K₂Se₅ in #63
functional: r2SCAN+rVV10
ρ_calc: 4.00 g/cm^3
signed distance to the hull of all other phases (positive above): -12 meV per atom
cohesive energy per atom: 2.89 eV per atom

ZnBeB₂O₅ in #14
functional: r2SCAN
ρ_calc: 3.28 g/cm^3
signed distance to the hull of all other phases (positive above): 38 meV per atom
cohesive energy per atom: 6.00 eV per atom

Sc₂Cr₃O₁₂ in #198
functional: r2SCAN
ρ_calc: 2.46 g/cm^3
signed distance to the hull of all other phases (positive above): 5 meV per atom
cohesive energy per atom: 5.51 eV per atom

hexagonal SrNiO₃
functional: r2SCAN+U
ρ_calc: 5.44 g/cm^3
signed distance to the hull of all other phases (positive above): 17 meV per atom

antifluorite K₂Se
functional: r2SCAN+rVV10
ρ_calc: 2.35 g/cm^3
signed distance to the hull of all other phases (positive above): -174 meV per atom
cohesive energy per atom: 2.81 eV per atom
lab value: density = 2.29 g/cm³ (cubic, 298 K), cohesive energy = 175 kcal/mol (298 K)

Ca₂TiGeO₆ in #11
functional: r2SCAN
ρ_calc: 4.58 g/cm^3
signed distance to the hull of all other phases (positive above): 20 meV per atom
cohesive energy per atom: 5.95 eV per atom

AlTe₆I₃ in #167
functional: r2SCAN+D4
ρ_calc: 5.44 g/cm^3
signed distance to the hull of all other phases (positive above): 105 meV per atom

Y₅GaAl₂Si₇ in #80
functional: r2SCAN
ρ_calc: 4.29 g/cm^3
signed distance to the hull of all other phases (positive above): 44 meV per atom
cohesive energy per atom: 4.85 eV per atom
DOS(E_F): 0.38 per eV per atom

ordered BiI₀.₅Br₀.₅ in #12
functional: rev-vdW-DF2
ρ_calc: 6.77 g/cm^3
signed distance to the hull of all other phases (positive above): 22 meV per atom

BeSiP₂ in #115
functional: r2SCAN
ρ_calc: 2.47 g/cm^3
signed distance to the hull of all other phases (positive above): 8 meV per atom
cohesive energy per atom: 4.25 eV per atom

CsRbK₂(O₂)₂ in #164
functional: r2SCAN
ρ_calc: 3.63 g/cm^3
signed distance to the hull of all other phases (positive above): 37 meV per atom
cohesive energy per atom: 2.92 eV per atom

matlockite (PbClF)
functional: r2SCAN
ρ_calc: 7.07 g/cm^3
lab value: density = 7.05 g/cm³ (tetragonal, 298 K)

Zr2SnB2 in Cmmm
functional: r2SCAN
ρ_calc: 6.82 g/cm^3
cohesive energy per atom: 6.10 eV per atom
DOS(E_F): 0.329 per eV per atom

CaMn₅As₄ in #164
functional: r2SCAN
ρ_calc: 5.08 g/cm^3
cohesive energy per atom: 3.63 eV per atom

Hf₃InC₂ MAX phase
functional: r2SCAN+rVV10
ρ_calc: 11.84 g/cm^3
signed distance to the hull of all other phases (positive above): -9 meV per atom
cohesive energy per atom: 7.32 eV per atom
DOS(E_F): 0.23 per eV per atom

SnCSb in #164
functional: r2SCAN+rVV10
ρ_calc: 5.94 g/cm^3
cohesive energy per atom: 4.60 eV per atom
DOS(E_F): 0.31 per eV per atom